First-principles data

When an O atom (bonded to 2 Hf at 2.13 to 2.18 Å and 2 Zr at 2.25 to 2.30 Å; 4.1 Å into the orthorhombic Hf0.5Zr0.5O2 from the electrode's outer plane that the polarization points towards) in a stack of orthorhombic Hf0.5Zr0.5O2 between W(001) electrodes with 6.0 more O per nm² is calculated with r²SCAN ΔSCF (remark: atoms' shifts narrowly missed their lab check; one small model of the interface; the stack has a lower, rebuilt form; the oxide's binding energies are probably too high), the oxygen 1s photoelectron binding energy E_b below the Fermi level, calibrated to one experimental reference line is 530.69 eV.
When a pseudomorphic Co monolayer on Cu(111) is calculated with RPBE (remark: the added element's arrangement is assumed), the workfunction is 4.99 eV.
When an In atom (bonded to 5 O at 2.05 to 2.40 Å) in In-Zn-O in the amorphous phase (In:Zn at. ratio 1:3) (quenched, defect-free, sample ID 2) is calculated with r2SCAN meta-GGA (remark: such values missed their lab check, which had only other elements; a learned potential made the glass), the ¹¹⁵In quadrupolar coupling constant C_Q is -166 MHz and the quadrupolar asymmetry parameter η_Q is 0.65.
When the C-C pair (interstitial C) in Ir (Fm-3m) (108-site supercell, 2.85 Å apart, sharing 2 host neighbours, each C beside 6 Ir) is calculated with r2SCAN meta-GGA, the relaxation volume change ΔV_rel on pairing is -0.1 Å³, the max. displacement of a matrix atom is 0.14 Å, the partial charge on carbon from Bader analysis is -0.61 e and the shortest C-Ir interatomic distance is 2.01 Å.
We ran DFT-LDA on wurtzite AlN with In on 33.3% of the cation sites (stress-free, one quasi-random Al32In16N48 cell, uniform polarization reversal through the layered hexagonal structure) (remark: the same calculation in r2SCAN+rVV10 missed its lab check; real films switch at far lower fields) and found that its intrinsic coercive field from the maximum slope of the switching path, forward is 34.8 MV/cm and its intrinsic switching field from the maximum slope of the energy path, backward is 35.1 MV/cm.
When the gas-phase dissociation Si(OH)2(OEt) → Si(OH)2 + OEt is calculated with PBE0-D3(BJ)//ωB97X-D3(BJ) (remark: not checked against measurements; a structure keeps a stray imaginary mode), the dissociation energy at 0 K is 2.79 eV.
When a van der Waals heterostructure of monolayer WSe2 on polar monolayer Ga2Se3 (α-In2Se3 structure) (2×2 on √3×√3 R30°, polar layer lattice-matched by strain and polarized toward WSe2, contact on its tetrahedral side) is calculated with rev-vdW-DF2 (remark: not checked against measurements), the binding energy between the layers is 15.49 meV/Å^2 and the d_int (distance between the layers' facing atomic planes) is 3.480 Å.
We ran a mean-field microkinetic model on RPBE//rev-vdW-DF2 (worse than guessing on published processes) on thermal ALD of RuSi on Ru/Si-terminated CsCl-type RuSi(110) from RuCp2, then Si3H8 (doses: 10 Pa for 2 s then 100 Pa for 10 s, with 5 s purges) (remark: this model missed its lab check; growth from the precursor alone may be false; the model has no sink for the precursor's carbon, so any that stays limits growth; no growth of RuSi; that may be false, as this functional puts deposition too far uphill) and found that its net Ru atom uptake per ALD cycle at 100 °C is 0.00 atoms/nm², its net Si atom uptake per ALD cycle at 100 °C is 0.00 atoms/nm², its net Ru atom uptake per ALD cycle at 200 °C is 0.00 atoms/nm², its net Si atom uptake per ALD cycle at 200 °C is 0.00 atoms/nm², its net Ru atom uptake per ALD cycle at 300 °C is 0.00 atoms/nm² and its net Si atom uptake per ALD cycle at 300 °C is 0.00 atoms/nm².
When AlBr2Cl on Al/Sc-terminated Al3Sc(111) is calculated with optB88-vdW//rev-vdW-DF2 (remark: the same calculation in rev-vdW-DF2 missed its lab check), the adsorption energy E_ads (negative = bound) is -2.03 eV and the formation energy relative to Al(s), HBr(g), HCl(g) and H2(g) is -5.30 eV.
We ran scalar-relativistic r²SCAN on an isolated O⁰–Pt⁰ atom pair (for the lowest-energy unrestricted determinant found) and found that its ⟨S**2⟩ at r = 0.2 Å is 0.00, its ⟨S**2⟩ at r = 0.25 Å is 0.00, its ⟨S**2⟩ at r = 0.3 Å is 0.00, its ⟨S**2⟩ at r = 0.35 Å is 2.01, its ⟨S**2⟩ at r = 0.4 Å is 2.01 and its ⟨S**2⟩ at r = 0.45 Å is 2.01.
When the Mo adatom on the bcc Mo(110) surface (unreconstructed) is calculated with DFT (PBEsol) (remark: the same calculation in r2SCAN missed its lab check), the migration barrier along [001] is 0.60 eV, the overall activation energy of [001]-direction diffusion (formation and migration combined) is 1.88 eV, the migration energy E_m for motion across [001] is 0.60 eV and the diffusion activation energy (formation + migration) across [001] is 1.88 eV.
We ran r²SCAN-D4//ωB97X-D3(BJ) on the gas-phase ion-pair formation e⁻ + Mo(NtBu)2H2 → Mo(NtBu)2H⁺ + H⁻ + e⁻ (remark: not checked against measurements) and found that its thermochemical threshold E_th(0 K) is 8.84 eV.
When Ta at an interstitial site (Ta_{i}) in GeSi3 (P-4m2, #115) (ordered alloy) is calculated with r2SCAN meta-GGA, the Ta–Si nearest-neighbour bond length for charge 0 is 2.43 Å.
When the splitting of surface-bound Si2Cl6 into adsorbed SiCl2SiCl3 and one chlorine adatom on the silicon-terminated (111) face of CoSi2 precovered with 2.7 cobalt atoms per square nanometer (slab cell with a surface area of 1.12 nm²) is calculated with harmonic transition-state theory on r²SCAN+rVV10//rev-vdW-DF2 (remark: the same calculation in rev-vdW-DF2 missed its lab check on clean surfaces' barriers; may include the slab's own magnetism; DFT didn't follow the whole path; the saddle is mainly another motion than the bond's breaking), the lg(k_fwd/s⁻¹) at 200 °C is 11.4, the lg(k_fwd/s⁻¹) at 300 °C is 11.6, the lg(k_fwd/s⁻¹) at 400 °C is 11.7 and the log10 of the reaction probability per incident gas molecule at 300 °C is 0.0.
We ran r²SCAN+rVV10 on an unsupported (100) nanosheet comprising 6 cationic layers of orthorhombic Pbcn-HfO2 (indices referred to a 4.9 × 5.7 × 5.2 Å cell, in-plane lattice parameters optimized, as-cut areas used, clean surfaces) (remark: not checked against measurements) and found that its average Bader charge on the cations of cation plane 1, counting inwards from the surface (mean of the two sides) is 2.54 e, its average Bader charge on the cations of cation plane 2, counting inwards from the surface (mean of the two sides) is 2.67 e and its average Bader charge on the cations of cation plane 3, counting inwards from the surface (mean of the two sides) is 2.67 e.
When an In atom (bonded to 5 O; to 6 O without the defect; 2.40 Å from the defect) at interstitial H (charge +1; as a hydroxyl; nearest metals In at 2.4 Å, Ga at 2.7 Å, In at 2.7 Å, In at 2.8 Å and In at 2.9 Å) in In-Ga-O in the amorphous phase (In:Ga at. ratio 3:1) is calculated with r2SCAN meta-GGA (remark: not checked against measurements; a learned potential made the glass; without the cell's charged background, about 0.2 eV higher per unit of positive charge; with the core hole its sign may differ), the In 1s XPS binding energy shift (initial-state approximation) referenced to the mean of all In sites in the defect-free film is 0.47 eV and the In 1s binding energy shift without final-state effects, relative to the same atom in the absence of the defect is 0.21 eV.